Computed values

Within B3LYP-D4/C-PCM, the first transition state in the aqueous cleavage of the Zr-N bond of ZrF3-NHZr(OH)3 (a cluster model of the oxidised surface of a nitride of Zr) by H2O2 (keeping its O-O bond) (3 further explicit waters, etchant at 1 mol/L, a path on which the metal first binds the new group; at this point: Zr-O forms) is found to have a Zr-N distance (bond to the leaving group) of 2.299 Å, a magnitude of the imaginary frequency of 99 cm-1, a Zr-O distance (forming bond) of 3.285 Å and an angle between the forming bond and the bond to the leaving group of 88 degrees. Within ωB97X-D3(BJ), gaseous Zr(NEtMe)⁺ (triplet, rearranged, cation of: (ethylmethylamido)zirconium) is found to have a Zr-N distance of 1.919 Å. the second transition state in the aqueous cleavage of the Zr-N bond of Zr(OH)3-NH2 (a cluster model of the oxidised surface of a nitride of Zr) by HF (3 further explicit waters, etchant at 1 mol/L, a path on which the metal first binds the new group; at this point: Zr-N breaks) was studied in B3LYP-D4/C-PCM, where its Zr-N distance (bond to the leaving group) equals 3.143 Å and its magnitude of the imaginary frequency equals 86 cm-1. Within B3LYP-D4/C-PCM, the transition state in the aqueous cleavage of the Zr-N bond of ZrF3-NHZr(OH)3 (a cluster model of the oxidised surface of a nitride of Zr) by water (3 further explicit waters, in pure water, hydrolysis; at this point: Zr-N breaks) is found to have a Zr-N distance (bond to the leaving group) of 3.638 Å and a magnitude of the imaginary frequency of 68 cm-1. Within B3LYP-D4/C-PCM, the second transition state in the aqueous cleavage of the Zr-N bond of ZrF3-NHZr(OH)3 (a cluster model of the oxidised surface of a nitride of Zr) by HF with H3O⁺ (3 further explicit waters, etchant at 1 mol/L, its parts already together, a path on which the metal first binds the new group; at this point: Zr-N breaks and H transfer) is found to have a Zr-N distance (bond to the leaving group) of 3.402 Å and a magnitude of the imaginary frequency of 31 cm-1. the intermediate in the aqueous cleavage of the Zr-N bond of Zr(OH)3-NHZr(OH)3 (a cluster model of the oxidised surface of a nitride of Zr) by H3PO4 (3 further explicit waters, etchant at 1 mol/L, a path on which the metal first binds the new group; at this point: with the bond whole and a new group other than water on the metal) was studied in B3LYP-D4/C-PCM, where its Zr-N distance (bond to the leaving group) equals 2.294 Å. Within ωB97X-D3(BJ), gaseous Zr(NH2)2(NMe2)⁻ (singlet, anion of: diamido(dimethylamido)zirconium) is found to have a Zr-N distance (center to ligand) of 2.073 Å, a smallest N-Zr-N angle of 113 degrees and a largest N-Zr-N angle of 128 degrees. the transition state of the gas-phase reaction Zr(N(CH3)2)4 + cyclo[NHSiH2NHSiH2] → Zr(NHSiH2NHSiH2N(CH3)2)(N(CH3)2)3 (singlet path, step 2 of 2; second reactant: a molecular model of a silazane ring of two Si; surface modeled: silicon nitride) was studied in ωB97X-D3(BJ), where its Zr-N distance (bond that the reaction breaks) equals 2.30 Å, its Zr-N Mayer bond order (bond that the reaction breaks) equals 0.43, its Si-N distance (bond that the reaction breaks) equals 1.88 Å, its Si-N Mayer bond order (bond that the reaction breaks) equals 0.73, its Zr-N distance (bond that the reaction forms) equals 2.36 Å and its Zr-N Mayer bond order (bond that the reaction forms) equals 0.36.